Computed values

Q: What does r2SCAN+rVV10 give for a free-standing θ-Al2O3(010) slab (C2/m) with 5 cation layers (Miller indices referred to a 11.8 × 2.9 × 5.6 Å cell, clean surface) (remark: not checked against measurements; it may have no barrier to the lower form; only metastable)?
A: The mean bond length of O bound to 2 cations (at the face with the higher vacuum level) is 1.70 Å, the mean Bader charge of O bound to 2 cations (at the face with the higher vacuum level) is -1.62 e, the mean bond length of O bound to 3 cations (at the face with the higher vacuum level) is 1.83 Å and the mean Bader charge of O bound to 3 cations (at the face with the higher vacuum level) is -1.66 e.

Task: estimate the r2SCAN+rVV10 result for a T-phase (P42/nmc) Hf0.5Zr0.5O2 (112) film with 16 layers of metal ions and vacuum on both sides (indices in the a, b, c = 3.6, 3.6, 5.2 Å setting, Hf/Zr alternating plane by plane, adsorbate-free) (remark: not checked against measurements; it may have no barrier to the lower form; only metastable).
Answer: mean bond length of O bound to 2 cations (at the surface) 2.02 Å, mean Bader charge of O bound to 2 cations (at the surface) -1.25 e, mean bond length of O bound to 3 cations (at the surface) 2.11 Å and mean Bader charge of O bound to 3 cations (at the surface) -1.31 e

Task: estimate the r2SCAN+rVV10 result for an unsupported (100) slab of rutile SnO2 (space group P42/mnm) containing 10 cation layers (unpassivated) (remark: not checked against measurements).
Answer: mean bond length of O bound to 2 cations (at the surface) 2.00 Å, mean Bader charge of O bound to 2 cations (at the surface) -1.16 e, mean bond length of O bound to 3 cations (at the surface) 2.10 Å and mean Bader charge of O bound to 3 cations (at the surface) -1.27 e

Task: estimate the r2SCAN+rVV10 result for an m-HfO2 (-111) slab in vacuum (P21/c, 6 cation layers) (clean surface, 2×1 supercell) (remark: not checked against measurements).
Answer: mean bond length of O bound to 2 cations (at the surface) 1.97 Å, mean Bader charge of O bound to 2 cations (at the surface) -1.21 e, mean bond length of O bound to 3 cations (at the surface) 2.13 Å, mean Bader charge of O bound to 3 cations (at the surface) -1.33 e, mean bond length of O bound to 4 cations (at the surface) 2.18 Å and mean Bader charge of O bound to 4 cations (at the surface) -1.35 e

Q: What does r2SCAN+rVV10 give for C2/m β-Ga2O3 as a free-standing (001) film of 5 cation layers (Miller indices referred to a 12.2 × 3.0 × 5.8 Å cell, clean surface) (remark: not checked against measurements)?
A: The mean bond length of O bound to 2 cations (at the face with the lower vacuum level) is 1.79 Å, the mean Bader charge of O bound to 2 cations (at the face with the lower vacuum level) is -1.24 e, the mean bond length of O bound to 3 cations (at the face with the lower vacuum level) is 1.88 Å and the mean Bader charge of O bound to 3 cations (at the face with the lower vacuum level) is -1.29 e.

Q: What does r2SCAN+rVV10 give for a free-standing (001) film of 8 cation layers cut from tetragonal (P42/nmc) ZrO2 (indexed on a 3.6 × 3.6 × 5.2 Å cell, bare) (remark: not checked against measurements)?
A: The mean bond length of O bound to 2 cations (at the surface) is 2.03 Å and the mean bond length of O bound to 4 cations (at the surface) is 2.25 Å.

Q: What does r2SCAN+rVV10 give for anatase TiO2 (001) (bulk I41/amd, free-standing slab, 6 cation layers) (pristine surfaces, ε_biaxial = +2%) (remark: not checked against measurements)?
A: The mean bond length of O bound to 2 cations (at the surface) is 1.99 Å, the mean Bader charge of O bound to 2 cations (at the surface) is -1.08 e, the mean bond length of O bound to 3 cations (at the surface) is 1.96 Å and the mean Bader charge of O bound to 3 cations (at the surface) is -1.19 e.

Q: What does r2SCAN+rVV10 give for an unsupported (001) slab of rutile GeO2 (space group P42/mnm) containing 7 cation layers (unpassivated) (remark: not checked against measurements)?
A: The mean bond length of O bound to 2 cations (at the surface) is 1.88 Å and the mean Bader charge of O bound to 2 cations (at the surface) is -1.17 e.

Task: estimate the r2SCAN+rVV10 result for a free-standing (100) film of 6 cation layers cut from cubic (fluorite, Fm-3m) CeO2 (bare) (remark: not checked against measurements).
Answer: mean bond length of O bound to 2 cations (at the surface) 2.17 Å, mean Bader charge of O bound to 2 cations (at the surface) -1.12 e, mean bond length of O bound to 4 cations (at the surface) 2.37 Å and mean Bader charge of O bound to 4 cations (at the surface) -1.22 e